Calculated properties

Formula; Symmetry; System; Theory; Remark; Result
rhombohedral La₂NCl; R3̄m; on the lattice of La2CCl; HSE03+SOC; -; "density of states within about 0.2 eV of the Fermi energy 0.309 states/eV per atom; avg. Fermi velocity vF 3.800 10⁵ m/s"
tetragonal La₂AlCd; P4/mmm; on the lattice of La2InCd; DFT-PBEsol; -; "density of states within about 0.2 eV of the Fermi energy 0.900 states/eV per atom; avg. Fermi velocity vF 2.779 10⁵ m/s"
orthorhombic Gd₂MnFe₂; Immm; -; DFT-PBEsol; -; "density of states within about 0.2 eV of the Fermi energy 1.122 states/eV per atom; spin polarisation near the Fermi level 0.91 %; Voigt–Reuss–Hill shear modulus 33.98 GPa; VRH Young's modulus 92.29 GPa; largest single-site spin moment (m_max) 7.114 μB; VRH Poisson's ratio 0.358"
Ag2La3In; P4/mmm; -; DFT (LDA); doubtful: the average over energy may be far from the value at the Fermi level itself, and can even change the other way; density of states within about 0.2 eV of the Fermi energy 1.097 states/eV per atom